First-principles data

(001) NbTi2CN2 surface [Immm], 13.7 Å thick film / PBEsol / density of states within about 0.2 eV of the Fermi level 0.425 states/eV per atom